Calculated properties

Task: estimate the r²SCAN result for Y segregated at the Σ5 (310)[001] symmetric tilt grain boundary in fcc Cu (0.81 nm² per solute atom) (remark: only its sign was checked against measurements).
Answer: effect of solute on work of separation, per solute atom, Rice-Wang (positive = cohesion-enhancing, negative = embrittling), ground-state solute site on either fracture surface 0.25 eV and change in work of separation per unit area (solute at its most stable site on either fracture surface) 0.05 J m⁻²

Task: estimate the PBEsol result for substitutional Zn on the Al site at the Σ3 (111)[1-10] symmetric tilt grain boundary of CsCl-type RhAl (0.61 nm² per solute atom) (remark: not checked against measurements; the fracture surfaces are metastable).
Answer: effect of solute on work of separation, per solute atom, Rice-Wang (positive = cohesion-enhancing, negative = embrittling), ground-state solute site on either fracture surface 0.13 eV

Task: estimate the PBEsol result for Al-terminated θ-CuAl2(001)/TiN(001) coincidence interface with Co on the Al site (one solute atom per 0.72 nm², with TiN strained 0.3% and 0.3% to fit a 1:4 surface-cell match at 0° rotation) (remark: the same calculation in r2SCAN missed its lab check; an idealized interface, with no sites tried inside the TiN).
Answer: Rice-Wang strengthening energy per solute atom (positive = strengthening, negative = embrittling), solute remaining on the CuAl2 surface 0.62 eV

Q: What does RPBE give for Mo at the coincidence interface of Ru(0001) with β-Si3N4(0001) (one solute atom per 1.58 nm², matched at 25:3 surface cells, rotated by 30°, Si3N4 strained by 2.6% and 2.6%) (remark: the same calculation in r2SCAN missed its lab check; an idealized interface, with no sites tried inside the Si3N4; the fracture surfaces are metastable; includes a transfer of charge that parted faces wouldn't have)?
A: The Rice-Wang strengthening energy per solute atom (positive = strengthening, negative = embrittling), solute remaining on the Si3N4 surface is 1.96 eV.

Q: What does rev-vdW-DF2 give for Pt at the coincidence interface of Cu(111) with two sheets of graphene (one solute atom per 0.66 nm², matched at 12:13 surface cells, rotated by 16.1°, graphene strained by -1.5% and -1.5%) (remark: the same calculation in r2SCAN missed its lab check; an idealized interface, with no sites tried inside the graphene)?
A: The solute-induced change in the work of separation per solute atom in the Rice-Wang model, solute on the Cu side after fracture (negative = embrittling) is 0.04 eV.

Q: What does r²SCAN give for Nb segregant at the N-terminated Cu(111)/TiN(111) coincidence interface (one solute atom per 0.66 nm², with TiN strained -2.4% and -2.4% to fit a 4:3 surface-cell match at 30° rotation) (remark: this method missed its lab check; an idealized interface, with no sites tried inside the TiN; may depend strongly on the coverage; the two sides sheared, so it depends on the coverage)?
A: The Rice-Wang strengthening energy per solute atom (positive = strengthening, negative = embrittling), solute remaining on the TiN surface is -1.27 eV and the ΔW_sep (solute on the TiN fracture surface) is -0.31 J m⁻².

Task: estimate the RPBE result for Ta at the coincidence interface of Rh(111) with N-terminated wurtzite AlN(000-1) (one solute atom per 0.75 nm², matched at 4:3 surface cells, rotated by 30°, AlN strained by -0.1% and -0.1%) (remark: the same calculation in r2SCAN missed its lab check; an idealized interface, with no sites tried inside the AlN).
Answer: solute-induced change in the work of separation per solute atom in the Rice-Wang model, solute on the Rh side after fracture (negative = embrittling) 0.19 eV

Task: estimate the RPBE result for Cu substituting for Co at the coincidence interface of Si-terminated CoSi2(111) with bcc Ta(110) (1.22 nm² of interface per solute atom, supercell with 5:8 surface cells, rotation angle 24.7°, in-plane strains in Ta of 0.5% and -1.5%) (remark: the same calculation in r2SCAN missed its lab check; an idealized interface, with no sites tried inside the Ta; the conductor would break within itself first).
Answer: Rice-Wang strengthening energy per solute atom (positive = strengthening, negative = embrittling), solute remaining on the CoSi2 surface -0.52 eV

Task: estimate the r²SCAN result for Sc located at the Σ5 (001) twist grain boundary of bcc Mo (0.99 nm² per solute atom) (remark: only its sign was checked against measurements).
Answer: effect of solute on work of separation, per solute atom, Rice-Wang (positive = cohesion-enhancing, negative = embrittling), ground-state solute site on either fracture surface -1.20 eV and change in work of separation per unit area (solute at its most stable site on either fracture surface) -0.19 J m⁻²

Task: estimate the RPBE result for Si-site Mn at the commensurate tetragonal WSi2(110)/TiN(111) heterointerface, Ti-terminated on the TiN side (one solute atom per 0.71 nm², with TiN strained 1.2% and 0.4% to fit a 4:9 surface-cell match at 0.2° rotation) (remark: the same calculation in r2SCAN missed its lab check; an idealized interface, with no sites tried inside the TiN; the conductor would break within itself first).
Answer: Rice-Wang strengthening energy per solute atom (positive = strengthening, negative = embrittling), solute remaining on the WSi2 surface -1.03 eV

Q: What does RPBE give for Si at the Ir(111)/TaN(0001) coincidence interface with N-terminated WC-type TaN (one solute atom per 1.02 nm², with TaN strained 2.7% and 2.7% to fit a 16:13 surface-cell match at 13.9° rotation) (remark: the same calculation in r2SCAN missed its lab check; an idealized interface, with no sites tried inside the TaN; the fracture surfaces are metastable)?
A: The Rice-Wang strengthening energy per solute atom (positive = strengthening, negative = embrittling), solute remaining on the TaN surface is 0.66 eV.

Task: estimate the RPBE result for C at the coincidence interface of Cu(111) with C-terminated 3C-SiC(-1-1-1) (one solute atom per 0.72 nm², with SiC strained -1.4% and -1.4% to fit a 13:9 surface-cell match at 13.9° rotation) (remark: the same calculation in r2SCAN missed its lab check; an idealized interface, with no sites tried inside the SiC; includes a transfer of charge that parted faces wouldn't have).
Answer: Rice-Wang strengthening energy per solute atom (positive = strengthening, negative = embrittling), solute remaining on the SiC surface 0.04 eV

Task: estimate the RPBE result for Cl-doped Σ13 (31-40)[0001] symmetric tilt grain boundary in hcp Ru (0.83 nm² per solute atom) (remark: only its sign in r2SCAN was checked against measurements; the host has moments that may be an artifact).
Answer: Rice-Wang change in work of separation per solute atom, solute left in its as-cleaved position (negative if embrittling) -3.37 eV

Task: estimate the rev-vdW-DF2 result for Al substituting for Si at the coincidence interface of C54 TiSi2(001) with two sheets of graphene (one solute atom per 0.59 nm², matched at 1:4 surface cells, rotated by 0.1°, graphene strained by -2.8% and -3.4%, with a the shortest axis and c the longest) (remark: the same calculation in r2SCAN missed its lab check; an idealized interface, with no sites tried inside the graphene; the fracture surfaces are metastable).
Answer: Rice-Wang strengthening energy per solute atom (positive = strengthening, negative = embrittling), solute remaining on the TiSi2 surface 0.08 eV

Q: What does PBEsol give for Ge at the Σ5 (001) twist boundary in face-centred cubic Rh (0.72 nm² per solute atom) (remark: only its sign in r2SCAN was checked against measurements)?
A: The effect of solute on work of separation, per solute atom, Rice-Wang (positive = cohesion-enhancing, negative = embrittling), ground-state solute site on either fracture surface is -0.61 eV.

Q: What does r²SCAN give for B at the Σ13 (431)[-111] symmetric tilt grain boundary in bcc W (one solute atom per 1.02 nm²) (remark: only its sign was checked against measurements)?
A: The effect of solute on work of separation, per solute atom, Rice-Wang (positive = cohesion-enhancing, negative = embrittling), ground-state solute site on either fracture surface is 0.57 eV and the change in work of separation per unit area (solute at its most stable site on either fracture surface) is 0.09 J m⁻².

Task: estimate the r²SCAN result for Ru substituting for Mo at the (211) twin boundary in C11b MoSi2 (0.85 nm² per solute atom) (remark: not checked against measurements).
Answer: effect of solute on work of separation, per solute atom, Rice-Wang (positive = cohesion-enhancing, negative = embrittling), ground-state solute site on either fracture surface -1.10 eV, change in work of separation per unit area (solute at its most stable site on either fracture surface) -0.21 J m⁻² and surface segregation energy from a substitutional site in bulk MoSi2, solute at its most stable site on either fracture surface (negative if bound) -1.64 eV

Q: What does PBEsol give for interstitial H at the (112)[1-10] symmetric tilt grain boundary in θ-CuAl2 (one solute atom per 0.83 nm²) (remark: not checked against measurements; the fracture surfaces are metastable)?
A: The effect of solute on work of separation, per solute atom, Rice-Wang (positive = cohesion-enhancing, negative = embrittling), ground-state solute site on either fracture surface is -0.70 eV.

Task: estimate the r²SCAN result for P at the coincidence-site interface joining Ru(0001) to TiN(001) (one solute atom per 1.01 nm², with TiN strained 3.1% and -0.2% to fit a 16:11 surface-cell match at 4.3° rotation) (remark: this method missed its lab check; an idealized interface, with no sites tried inside the TiN).
Answer: solute-induced change in the work of separation per solute atom in the Rice-Wang model, solute on the Ru side after fracture (negative = embrittling) -0.65 eV and change in work of separation per unit area (solute on the Ru fracture surface) -0.10 J m⁻²

Task: estimate the r²SCAN result for Al3Sc(111) / SiO2(0001) α-quartz (O-terminated) coincidence interface containing interstitial F (one solute atom per 0.87 nm², with SiO2 strained 1.7% and 1.7% to fit a 3:4 surface-cell match at 30° rotation) (remark: this method missed its lab check; an idealized interface, with no sites tried inside the SiO2; the partner has distorted; a lower structure may exist; on the faces it's nearly two separate defects; the conductor would break within itself first; the fracture surfaces are metastable; the bare oxygen-rich face may have a lower form).
Answer: Rice-Wang strengthening energy per solute atom (positive = strengthening, negative = embrittling), solute remaining on the Al3Sc surface 0.11 eV and ΔW_sep (solute on the Al3Sc fracture surface) 0.02 J m⁻²